Calculated properties

| Compound | System | Method | Remark | Result |
|---|---|---|---|---|
| free pair of neutral aluminum and manganese atoms | lowest electronic state found, head-on collision, vs. center-of-mass energy | scalar-relativistic r2SCAN | not checked against measurements | turning-point distance for a collision energy of 1 eV 1.806 Å; turning-point distance for a collision energy of 3 eV 1.651 Å; turning-point distance for a collision energy of 10 eV 1.404 Å; turning-point distance for a collision energy of 30 eV 1.155 Å; turning-point distance for a collision energy of 100 eV 0.897 Å; turning-point distance for a collision energy of 300 eV 0.657 Å |
| amorphous Si3N4 with 4.3 NH2 and 4.3 NH per nm² | etch step (*N)3Si(NH2) + H2O(g) → (*N)2Si(NH2)(OH) + *NH (H2O breaking the Si-N back bond), at the Si that starts bonded to N at 1.73, N at 1.73, N at 1.79 and N at 1.79 Å, whose 1.79 Å bond breaks, 1.16 nm² cell | HSE06-D3(BJ)//r2SCAN+rVV10 | not checked against measurements; one patch of a glass that a learned potential made; one site of one small amorphous model; the surface is metastable, as it has a lower form | E_ads = E(surface + reactant) − E(surface) − E(reactant) -0.70 eV; energy change on forming the product from the separated reactants at the most favourable site identified -1.56 eV |
| unmodified (001) face of monoclinic-phase HfO2 | etch step *HfF + HF(g) → *HfF-F + H (on 1 O) (HF splitting its H-F bond; once the site has reacted with 1 HF), A = 1.06 nm² per surface cell | HSE06-D3(BJ)//r2SCAN+rVV10 | not checked against measurements; the surface is metastable, as it has a lower form | E_ads of the reactant prior to reaction (more negative = stronger binding) -0.37 eV; energy of reaction, separated reactants to product -2.50 eV |
| InGaZnO4 in a low-density amorphous state at 4.75 g/cm³ | Ga atom (bonded to 4 O at 1.81 to 1.92 Å), quenched sample no. 7, free of defects | LAK on r2SCAN geometries | such values missed their lab check; a learned potential made the glass | ⁷¹Ga C_Q -20.1 MHz |
| cadmium at the Σ9 (221)[1-10] symmetric tilt grain boundary in fcc aluminum | 0.96 nm² per solute atom | DFT (PBEsol) | only its sign in r2SCAN was checked against measurements | change in Griffith work of interfacial separation per solute atom (Rice-Wang, negative if embrittling), solute kept at the site where cleavage finds it -0.31 eV |
| HMe-amd adsorbed on Ni-terminated δ-Ni2Si(100) (axes b < a < c) | HMe-amd: N,N'-dimethylacetamidine | r2SCAN+rVV10//rev-vdW-DF2 | the same calculation in rev-vdW-DF2 missed its lab check | ΔE_ads (negative for stable adsorption) -2.24 eV; energy of formation from CH4(g), NH3(g) and H2(g) 2.91 eV |
| MoO(acac)2(OH) adsorbed on Mo(110) | acac: acetylacetonate | rev-vdW-DF2 | some starts fell apart, so it may be short-lived | nearest-neighbour distance from adsorbate Mo to surface Mo 2.64 Å; nearest surface Mo distance from adsorbate C 2.26 Å; nearest surface Mo distance from adsorbate H 2.08 Å; nearest surface Mo distance from adsorbate O 1.98 Å; r(C–H) within the adsorbate 1.15 Å; longest C-C bond length in the adsorbate 1.51 Å |
| a single Cu adatom on Ru(0001) with a quarter monolayer of N | - | transition-state theory on PBEsol | not checked against measurements; the added element's arrangement is assumed | hop frequency per pathway in the easiest direction at 25 °C 5.3e+09 s⁻¹; hop frequency per pathway in the easiest direction at 100 °C 1.7e+10 s⁻¹; hop frequency per pathway in the easiest direction at 250 °C 6.8e+10 s⁻¹ |